Computed values

Within r2SCAN ΔSCF, an In atom (with a share of the trapped electrons; neighbours O at 2.14, 2.19, 2.25, 2.32 and 2.40 Å; nearest metal Zn at 2.73 Å; 2.82 Å from the defect) at interstitial H (charge -1; as a hydroxyl; nearest metals Zn at 2.4 Å, Zn at 2.6 Å, In at 2.8 Å, In at 2.8 Å and In at 2.9 Å) in amorphous InGaZnO4 (remark: not checked against measurements; a learned potential made the glass; it may ionize in a larger cell; metals trap two of the electrons, and in HSE06 such forms are almost never as stable as charge +1; without the cell's charged background, about 0.2 eV higher per unit of positive charge) is found to have a core-level In 3d binding-energy shift (relative to its element's mean in the defect-free film) of -0.78 eV.